{"compound": "cubic diamond (C)", "system": "interstitial C paired with a B substitutional, charge 0, spin 1/2, about Cs symmetry", "method": "r2SCAN on HSE06 geometries", "net spin on all the B atoms [electrons]": 0.00, "net spin on all the C atoms [electrons]": 1.00}
{"compound": "h-BN", "space_group": "No. 194", "system": "B-on-N antisite defect, at the measured lattice, charge -1, spin 1/2, about C3v symmetry", "method": "r2SCAN on HSE06 geometries", "net spin on all the B atoms [electrons]": 0.82, "net spin on all the N atoms [electrons]": 0.18}
{"compound": "Si2N2O", "space_group": "No. 36", "system": "N-on-O antisite defect paired with a B dopant on a Si site, charge +1, spin 1/2, about C1 symmetry", "method": "HSE", "net spin on all the B atoms [electrons]": 0.00, "net spin on all the N atoms [electrons]": 0.95, "net spin on all the O atoms [electrons]": 0.01, "net spin on all the Si atoms [electrons]": 0.04}
{"compound": "4H-SiC", "space_group": "P63mc", "system": "B on C's site next to Si on C's site, 4H polytype, charge 0, spin 1/2, on the quasi-cubic site of C and the quasi-cubic site of C, about C1 symmetry", "method": "PBEsol on HSE06 geometries", "net spin on all the B atoms [electrons]": 0.19, "net spin on all the C atoms [electrons]": 0.32, "net spin on all the Si atoms [electrons]": 0.48}
{"compound": "GaN", "system": "Fe dopant on a Ga site paired with a B dopant on a Ga site, charge 0, spin 5/2, about C1 symmetry", "method": "HSE", "net spin on all the B atoms [electrons]": 0.01, "net spin on all the Fe atoms [electrons]": 4.14, "net spin on all the Ga atoms [electrons]": 0.09, "net spin on all the N atoms [electrons]": 0.76}
{"compound": "HfSiO4", "space_group": "No. 141", "system": "P dopant on a Si site paired with a B dopant on a Si site, charge +1, spin 1/2, about Cs symmetry", "method": "r2SCAN on HSE06 geometries", "net spin on all the B atoms [electrons]": -0.02, "net spin on all the Hf atoms [electrons]": -0.02, "net spin on all the O atoms [electrons]": 1.04, "net spin on all the P atoms [electrons]": 0.00, "net spin on all the Si atoms [electrons]": 0.00}
{"compound": "MgO", "system": "Sc dopant on a Mg site paired with a B dopant on a Mg site, charge -1, spin 1/2, about Cs symmetry", "method": "DD-PBE0 on HSE06 geometries", "net spin on all the B atoms [electrons]": 0.59, "net spin on all the Mg atoms [electrons]": 0.06, "net spin on all the O atoms [electrons]": 0.23, "net spin on all the Sc atoms [electrons]": 0.12}